Calculated properties

crystal  symmetry  method  result
Y2Co2Ge3  Cmcm  r2SCAN  avg. Bader charge (Y) 1.62 e; avg. Bader charge (Co) -0.21 e; avg. Bader charge (Ge) -0.94 e
Zr4NbAu3  P4/mmm  r2SCAN  avg. Bader charge (Zr) 1.32 e; avg. Bader charge (Nb) -0.66 e; avg. Bader charge (Au) -1.55 e
Ni7ZnAs2  I4/mmm  r2SCAN  avg. Bader charge (Ni) 0.02 e; avg. Bader charge (Zn) 0.31 e; avg. Bader charge (As) -0.24 e
Tl4CoBr6  Cc  r2SCAN+U+rVV10  avg. Bader charge (Tl) 0.69 e; avg. Bader charge (Co) 1.06 e; avg. Bader charge (Br) -0.63 e
Tl2MgCoF6  Fm-3m  r2SCAN+U  avg. Bader charge (Tl) 0.88 e; avg. Bader charge (Mg) 1.80 e; avg. Bader charge (Co) 1.55 e; avg. Bader charge (F) -0.85 e
RbTaBr6  F-43m  r2SCAN+rVV10  avg. Bader charge (Rb) 0.88 e; avg. Bader charge (Ta) 2.33 e; avg. Bader charge (Br) -0.53 e
Sn6P2TeSe3  C2/m  r2SCAN+rVV10  avg. Bader charge (Sn) 0.86 e; avg. Bader charge (P) -0.99 e; avg. Bader charge (Te) -0.63 e; avg. Bader charge (Se) -0.85 e
Sr2EuAmO6  P21/c  r2SCAN  avg. Bader charge (Sr) 1.61 e; avg. Bader charge (Eu) 2.04 e; avg. Bader charge (Am) 2.40 e; avg. Bader charge (O) -1.28 e
C7H11Cl3O  P-1  r2SCAN+rVV10  avg. Bader charge (C) 0.19 e; avg. Bader charge (H) 0.04 e; avg. Bader charge (O) -1.21 e; avg. Bader charge (Cl) -0.19 e
HfZnGaAl  Pmmm  r2SCAN  avg. Bader charge (Hf) 1.10 e; avg. Bader charge (Zn) -0.54 e; avg. Bader charge (Ga) -0.82 e; avg. Bader charge (Al) 0.26 e
Sr4La2MgRu2O12  P4/nmm  r2SCAN  avg. Bader charge (Sr) 1.59 e; avg. Bader charge (La) 2.10 e; avg. Bader charge (Mg) 1.74 e; avg. Bader charge (Ru) 1.82 e; avg. Bader charge (O) -1.33 e
FeCu2Al3  P4/mmm  r2SCAN  avg. Bader charge (Fe) -2.32 e; avg. Bader charge (Cu) -1.33 e; avg. Bader charge (Al) 1.66 e
Ba2IrAl2  R-3m  r2SCAN  avg. Bader charge (Ba) 0.75 e; avg. Bader charge (Ir) -4.16 e; avg. Bader charge (Al) 1.33 e
NbV2O7  Pa-3  r2SCAN+U  avg. Bader charge (Nb) 2.89 e; avg. Bader charge (V) 2.28 e; avg. Bader charge (O) -1.07 e
Mg2Ru5B4  Pbam  r2SCAN  avg. Bader charge (Mg) 1.63 e; avg. Bader charge (Ru) -0.41 e; avg. Bader charge (B) -0.30 e
Y6MgIn  P4/mmm  r2SCAN  avg. Bader charge (Y) 0.56 e; avg. Bader charge (Mg) -1.01 e; avg. Bader charge (In) -2.33 e
La8RuRh5  I-4  r2SCAN  avg. Bader charge (La) 1.22 e; avg. Bader charge (Ru) -1.69 e; avg. Bader charge (Rh) -1.61 e
Au3Sb2Te2  P-1  r2SCAN+rVV10  avg. Bader charge (Au) -0.39 e; avg. Bader charge (Sb) 0.55 e; avg. Bader charge (Te) 0.04 e
ZnAl  R-3m  r2SCAN  avg. Bader charge (Zn) -0.19 e; avg. Bader charge (Al) 0.19 e
Y6MnAl2  P-62m  r2SCAN  avg. Bader charge (Y) 1.19 e; avg. Bader charge (Mn) -2.66 e; avg. Bader charge (Al) -2.22 e
TaS3  P21/m  r2SCAN+rVV10  avg. Bader charge (Ta) 2.12 e; avg. Bader charge (S) -0.71 e
RaPo  Fm-3m  r2SCAN+rVV10  avg. Bader charge (Ra) 1.41 e; avg. Bader charge (Po) -1.41 e
BaPbMnSe3  Cmcm  r2SCAN+rVV10  avg. Bader charge (Ba) 1.46 e; avg. Bader charge (Pb) 0.95 e; avg. Bader charge (Mn) 1.03 e; avg. Bader charge (Se) -1.15 e
Ba6MgIn  I4/mmm  r2SCAN  avg. Bader charge (Ba) 0.52 e; avg. Bader charge (Mg) -1.06 e; avg. Bader charge (In) -1.87 e
K2PbNp3S8  R3m  r2SCAN+rVV10  avg. Bader charge (K) 0.83 e; avg. Bader charge (Pb) 1.06 e; avg. Bader charge (Np) 2.06 e; avg. Bader charge (S) -1.11 e
Mg2ZnGa8  P4/mmm  r2SCAN  avg. Bader charge (Mg) 1.58 e; avg. Bader charge (Zn) -0.02 e; avg. Bader charge (Ga) -0.39 e
ScV6Ga6  Immm  r2SCAN  avg. Bader charge (Sc) 1.53 e; avg. Bader charge (V) 0.52 e; avg. Bader charge (Ga) -0.78 e
RbLi2(BH4)3  P6_222  r2SCAN  avg. Bader charge (Rb) 0.88 e; avg. Bader charge (Li) 0.91 e; avg. Bader charge (B) 1.78 e; avg. Bader charge (H) -0.67 e
CaPd4ZnSb2  R-3m  r2SCAN  avg. Bader charge (Ca) 1.44 e; avg. Bader charge (Pd) -0.54 e; avg. Bader charge (Zn) 0.57 e; avg. Bader charge (Sb) 0.08 e
Th2FeB10  Pbam  r2SCAN  avg. Bader charge (Th) 2.05 e; avg. Bader charge (Fe) 0.11 e; avg. Bader charge (B) -0.42 e
LaCd3P3  P63/mmc  r2SCAN  avg. Bader charge (La) 1.71 e; avg. Bader charge (Cd) 0.61 e; avg. Bader charge (P) -1.18 e
ScRhSb2  P-3m1  r2SCAN  avg. Bader charge (Sc) 1.55 e; avg. Bader charge (Rh) -0.71 e; avg. Bader charge (Sb) -0.42 e